Computed values

crystal & space group & case & theory & remark & result \\
\hline
monoclinic ZrHfO$_4$ & No. 7 & - & PBEsol & doubtful & shortest distance from Hf to its first shell of neighbours 2.054 Å \\
monoclinic TiZrHf$_2$N$_4$ & No. 8 & - & LDA & - & shortest distance from Hf to its first shell of neighbours 2.182 Å; longest distance from Hf to its first shell of neighbours 2.257 Å \\
monoclinic PtSnHf$_2$S$_8$ & No. 10 & - & PBE+D3(BJ) & - & shortest distance from Hf to its first shell of neighbours 2.527 Å; longest distance from Hf to its first shell of neighbours 2.546 Å \\
monoclinic HfTiCN & No. 6 & - & r2SCAN & - & shortest distance from Hf to its first shell of neighbours 2.190 Å; longest distance from Hf to its first shell of neighbours 2.293 Å \\
tetragonal Zr$_3$HfO$_8$ & No. 121 & under biaxial strain of +1.5% in the (001) plane & PBE & doubtful & shortest distance from Hf to its first shell of neighbours 2.097 Å; longest distance from Hf to its first shell of neighbours 2.097 Å \\
Hf2WMoN4 & C2/m & - & r2SCAN & - & shortest distance from Hf to its first shell of neighbours 2.243 Å; longest distance from Hf to its first shell of neighbours 2.262 Å \\
monoclinic HfCl$_4$ & No. 13 & - & PBE+D3(BJ) & - & shortest distance from Hf to its first shell of neighbours 2.308 Å; longest distance from Hf to its first shell of neighbours 2.647 Å \\
monoclinic HfO$_2$ & No. 14 & - & PBE & - & shortest distance from Hf to its first shell of neighbours 2.060 Å; longest distance from Hf to its first shell of neighbours 2.261 Å \\